Calculated properties

When the reaction O-InMe2* + H2O → O-InMe(OH)* + CH4 (co-reactant's ligand exchange; following O-H* + InMe3 → O-InMe2* + CH4; the grafted In is bonded to one O and one OH of the surface) on hydroxylated rutile SnO₂(110) with 4.7 on-top OH and 4.7 bridging OH per square nanometre (lateral cell area of 1.29 nm²) is calculated with r2SCAN+rVV10 (remark: sensitive to the slab's thickness), the TS distance between the In and O atoms that become bonded is 2.50 Å, the TS distance between the H and O atoms that become bonded is 2.34 Å, the TS distance between the H and C atoms that become bonded is 1.39 Å, the R(O-H) in the transition-state geometry, shorter of the two bonds broken is 0.97 Å, the TS bond length of the longer of the two O–H bonds that are cleaved is 1.28 Å and the d(In–C) at the TS (bond cleaved) is 2.31 Å.
We ran r2SCAN+rVV10 on the reaction O-InMe2* + H2O → O-InMe(OH)* + CH4 (co-reactant's ligand exchange; following O-H* + InMe3 → O-InMe2* + CH4; the grafted In is bonded to one O and one OH of the surface) on low-cristobalite SiO₂(101) with 4.9 single silanol groups per square nanometre (lateral cell area of 1.63 nm²) and found that its TS distance between the In and O atoms that become bonded is 2.30 Å, its TS distance between the H and O atoms that become bonded is 1.59 Å, its TS distance between the H and C atoms that become bonded is 1.34 Å, its R(O-H) in the transition-state geometry, shorter of the two bonds broken is 1.00 Å, its TS bond length of the longer of the two O–H bonds that are cleaved is 1.31 Å and its d(In–C) at the TS (bond cleaved) is 2.36 Å.